First-principles data

Q: What does transition-state theory on optB88-vdW//r²SCAN+rVV10 give for the reaction O-H* + Hf(NMe2)4 → O-Hf(NMe2)3* + HNMe2 (Hf(NMe2)4 = tetrakis(dimethylamido)hafnium) at a full inhibitor layer of pivalic acid (bound by tBuCOOH + OH* → C5H9O2* + H2O; 2.8 per nm²), less one molecule per cell, on a-SiO2 slab with 4.1 surface OH per nm² (10 Pa gas pressure, 1.45 nm² cell) (remark: not checked against measurements; from a constrained structure, not a true saddle; one patch of a glass that a learned potential made; the slab has a lower form; the true top may be higher; with estimated vibrations)?
A: The log10(r_net / s⁻¹) per site at 150 °C, competing reactions neglected is 3.8, the log10(r_net / s⁻¹) per site at 250 °C, competing reactions neglected is 2.4 and the log10(r_net / s⁻¹) per site at 350 °C, competing reactions neglected is 1.2.

Task: estimate the transition-state theory on r²SCAN+rVV10 result for the reaction MoCp2H2 → C10H11Mo* + H* (by C-H scission; MoCp2H2 = bis(cyclopentadienyl)dihydridomolybdenum) at a full inhibitor layer of butanethiol (bound by BuSH → C4H9* + S* + ½ H2; 2.7 per nm²) on clean W(110) surface (10 Pa gas pressure, 1.48 nm² cell) (remark: not checked against measurements; from a constrained structure, not a true saddle; the inhibitors move aside, over an unknown barrier; the top may be a constrained point on the way into the layer; with estimated vibrations).
Answer: log10(r_net / s⁻¹) per site at 150 °C, competing reactions neglected -7.0, log10(r_net / s⁻¹) per site at 250 °C, competing reactions neglected -5.9 and log10(r_net / s⁻¹) per site at 350 °C, competing reactions neglected -5.1

Q: What does transition-state theory on optB88-vdW//r²SCAN+rVV10 give for the reaction N-H* + WF6 → N-WF5* + HF at a full inhibitor layer of acetic acid (bound by AcOH + NH2* → C2H3O2* + NH3; 4.3 per nm²) on amorphous Si3N4 with 4.3 NH2 and 4.3 NH per nm² (1.16 nm² cell, gas at 10 Pa) (remark: not checked against measurements; its edge-sharing tetrahedra may be unusually reactive; one patch of a glass that a learned potential made; the slab has a lower form; with estimated vibrations)?
A: The log10(r_net / s⁻¹) per site at 250 °C, competing reactions neglected is -7.2, the log10(r_net / s⁻¹) per site at 400 °C, competing reactions neglected is -5.7 and the log10(r_net / s⁻¹) per site at 550 °C, competing reactions neglected is -4.7.

Q: What does transition-state theory on optB88-vdW//r²SCAN+rVV10 give for the reaction O-[C3H9Si]* + MoCl5 → O-MoCl4* + [C3H9Si]Cl at a full inhibitor layer of (dimethylamino)trimethylsilane (bound by SiMe3(NMe2) + H* → SiC3H9* + C2H7N; 2.7 per nm²) on a-Al2O3 slab with 7.2 surface OH per nm² (10 Pa gas pressure, 1.11 nm² cell) (remark: not checked against measurements; one patch of a glass that a learned potential made; the slab has a lower form; with estimated vibrations)?
A: The log10(r_net / s⁻¹) per site at 250 °C, competing reactions neglected is -8.3, the log10(r_net / s⁻¹) per site at 400 °C, competing reactions neglected is -6.9 and the log10(r_net / s⁻¹) per site at 550 °C, competing reactions neglected is -5.9.

Task: estimate the transition-state theory on rev-vdW-DF2//r²SCAN+rVV10 result for the reaction HfCp(NMe2)3 → C11H22HfN3* + H* (by C-H scission; HfCp(NMe2)3 = (cyclopentadienyl)tris(dimethylamido)hafnium) at a full inhibitor layer of HCOOH (bound by HCOOH → CHO2* + ½ H2; 7.6 per nm²) on clean Ru(0001) surface (10 Pa gas pressure, 1.57 nm² cell) (remark: not checked against measurements; a product has no bond to the surface, and might desorb; an unconfirmed saddle; assumes that the H is carried off; the inhibitors move aside, over an unknown barrier; with estimated vibrations).
Answer: log10(r_net / s⁻¹) per site at 150 °C, competing reactions neglected -9.2, log10(r_net / s⁻¹) per site at 250 °C, competing reactions neglected -8.9 and log10(r_net / s⁻¹) per site at 350 °C, competing reactions neglected -8.6

Q: What does transition-state theory on rev-vdW-DF2//r²SCAN+rVV10 give for the reaction O-H* + Ru(cymene)(chd) → O-Ru(chd)(cymene·H)* (Ru(cymene)(chd) = (1,3-cyclohexadiene)(p-cymene)ruthenium) on a-HfO2 slab with 6.7 surface OH per nm² (10 Pa gas pressure, 1.19 nm² cell) (remark: this method missed its lab check on sticking probabilities; a lower path may exist; one patch of a glass that a learned potential made; the product can fall back, so it assumes a further step that takes 1 s; with estimated vibrations)?
A: The log10(r_net / s⁻¹) per site at 150 °C, competing reactions neglected is -16.8, the log10(r_net / s⁻¹) per site at 250 °C, competing reactions neglected is -16.7, the log10(r_net / s⁻¹) per site at 350 °C, competing reactions neglected is -16.6 and the log10(r_net / s⁻¹) per site at 450 °C, competing reactions neglected is -16.5.

Q: What does transition-state theory on rev-vdW-DF2//r²SCAN+rVV10 give for the reaction O-H* + Hf(NMe2)4 → O-Hf(NMe2)3* + HNMe2 (Hf(NMe2)4 = tetrakis(dimethylamido)hafnium) at a full inhibitor layer of butanethiol (bound by BuSH + OH* → C4H9S* + H2O; 4.1 per nm²), less one molecule per cell, on amorphous MoO3 with 4.1 OH/nm² (model of the native oxide on Mo) (10 Pa gas pressure, 1.46 nm² cell) (remark: not checked against measurements; an upper limit; one patch of a glass that a learned potential made; with estimated vibrations)?
A: The log10(r_net / s⁻¹) per site at 150 °C, competing reactions neglected is 4.1, the log10(r_net / s⁻¹) per site at 250 °C, competing reactions neglected is 4.1 and the log10(r_net / s⁻¹) per site at 350 °C, competing reactions neglected is 4.0.